First-principles data

compound; space group; system; functional; remark; result
InZn3Pt4Sr2; P-4m2, tetragonal; -; optB88-vdW; -; DOS within ~0.4 eV of E_F 0.351 states/eV per atom
PdNi3Se6; R3; neutral Pd interstitial, 30-atom cell; DFT-LDA; -; DOS within ~0.4 eV of E_F 0.600 states/eV per atom
Ir9Ta2Zr; P4/mmm, tetragonal; neutral vacant Ta site (Va_Ta), supercell of 24 atoms; HSE06 hybrid DFT; -; DOS within ~0.4 eV of E_F 0.516 states/eV per atom
V; Im-3m; Ag substituting for V, 1 in 54; DFT (PBEsol); -; DOS within ~0.4 eV of E_F 1.491 states/eV per atom
VRb2Cl5Br; I4mm, tetragonal; -; r2SCAN meta-GGA; doubtful: the run may have ended in a false, metastable or unconverged electronic or spin state; "DOS within ~0.4 eV of E_F 0.328 states/eV per atom; spin polarization near E_F 99.29 %; largest atomic spin magnetic moment 1.062 μ_B"
Fe4ZrP2; P4_2/mnm, tetragonal; P-site As (As_P), 1/8 substitution; DFT (PBEsol); -; "DOS within ~0.4 eV of E_F 1.030 states/eV per atom; spin polarization near E_F 0.29 %; net spin magnetic moment per cell 14.7 μ_B; largest atomic spin magnetic moment 1.119 μ_B"
MoW2ZrS8; Cm, monoclinic; neutral vacant S site (Va_S) (site 4 of 4), supercell of 24 atoms; DFT-LDA; doubtful: the average over energy may be far from the value at the Fermi level itself, and can even change the other way; DOS within ~0.4 eV of E_F 0.276 states/eV per atom
WOI3; P4_2/mnm, tetragonal; neutral O self-interstitial (O_i), supercell of 40 atoms; DFT-LDA; -; DOS within ~0.4 eV of E_F 0.599 states/eV per atom
TaTi2B6; P6/mmm, hexagonal; -; r2SCAN meta-GGA; -; DOS within ~0.4 eV of E_F 0.214 states/eV per atom
divanadium phosphide; Pnma, orthorhombic; vanadium-site Hf (Hf_V) (13-fold site), 1/16 substitution; HSE06 hybrid DFT; -; DOS within ~0.4 eV of E_F 0.496 states/eV per atom
Ag5Pt3; P4/mmm, tetragonal; Ag-site Mg (Mg_Ag) (site 2 of 3), 1/20 substitution; r²SCAN+SOC; -; DOS within ~0.4 eV of E_F 0.641 states/eV per atom
In4Ba9N; P-1, triclinic; neutral Ba-on-In antisite (Ba_In), supercell of 28 atoms; r2SCAN meta-GGA; -; DOS within ~0.4 eV of E_F 0.895 states/eV per atom
D024 TiPt3; P63/mmc; -; DFT (PBEsol); -; DOS within ~0.4 eV of E_F 0.555 states/eV per atom
Zn2NbTi9; P4/mmm, tetragonal; Ti-site Hf (Hf_Ti) (site 2 of 4), 1/18 substitution; r2SCAN meta-GGA; -; DOS within ~0.4 eV of E_F 1.214 states/eV per atom
AlGaCuTa; Pmmm, orthorhombic; neutral Cu-on-Ta antisite (Cu_Ta), supercell of 32 atoms; HSE06 hybrid DFT; -; DOS within ~0.4 eV of E_F 0.207 states/eV per atom
ZrIrP; P31m; Ni substituting for Ir, 1 in 9; HSE06 hybrid DFT; -; DOS within ~0.4 eV of E_F 0.300 states/eV per atom
AlNiCoNb; F-43m, cubic; -; HSE06 hybrid DFT; -; "DOS within ~0.4 eV of E_F 0.427 states/eV per atom; spin polarization near E_F -5.43 %; largest atomic spin magnetic moment 1.766 μ_B"
Al11RuY; P-1, triclinic; -; r2SCAN meta-GGA; -; DOS within ~0.4 eV of E_F 0.386 states/eV per atom
Au4Ta2NbZr3; Amm2, orthorhombic; -; DFT (PBEsol); -; "DOS within ~0.4 eV of E_F 0.816 states/eV per atom; Hill shear modulus 53.25 GPa; aggregate Young's modulus Y (VRH) 144.3 GPa; highest Γ-point phonon frequency of the simulation cell 208.4 cm-1; formation energy referenced to the I4/mmm phases of Nb2TaAu2 and Zr2TaAu2 -1.402 meV/atom; VRH Poisson's ratio 0.355"
Y3Ca2LiS6; C2/m, monoclinic; -; r²SCAN+SOC; -; "DOS within ~0.4 eV of E_F 0.296 states/eV per atom; formation energy referenced to the R-3m phases of CaYS2 and LiYS2 -5.780 meV/atom"
RuZr6Te2; P31m, trigonal; neutral Te self-interstitial (Te_i), supercell of 27 atoms; r2SCAN meta-GGA; -; DOS within ~0.4 eV of E_F 0.670 states/eV per atom
In3Pt2Rh2Sc; Cm, monoclinic; -; r2SCAN meta-GGA; doubtful: the cells may differ in a second way, such as a distortion that only some of them made, so their differences needn't come from the stated change; DOS within ~0.4 eV of E_F 0.373 states/eV per atom
AlTa4Ge; P4/mcc, tetragonal; Ta-site Nb (Nb_Ta), 1/16 substitution; r²SCAN+SOC; -; DOS within ~0.4 eV of E_F 0.547 states/eV per atom
SrMg2PtIn; I4mm; -; HISS; -; DOS within ~0.4 eV of E_F 0.441 states/eV per atom